| Formula | Space group | System | Theory | Remark | Result |
|---|---|---|---|---|---|
| zincblende GeSi | - | Ag-on-Si substitution, ordered alloy, charge state 0, S = 1/2, approximately Cs symmetry | DD-PBE0 on HSE06 geometries | not the lowest state that a search found; not HSE06's ground state; may be spin-contaminated; sensitive to the k-mesh | net spin on all the Ag atoms 0.13 electrons; net spin on all the Ge atoms 0.58 electrons; net spin on all the Si atoms 0.29 electrons |
| HfO$_{4}$Zr | Pc | Ag-on-Hf substitution, polar orthorhombic phase, alternating Hf/Zr (001) layers, charge state 0, S = 1/2, approximately C1 symmetry | r2SCAN on HSE06 geometries | - | net spin on all the Ag atoms 0.07 electrons; net spin on all the Hf atoms -0.01 electrons; net spin on all the O atoms 0.96 electrons; net spin on all the Zr atoms -0.02 electrons |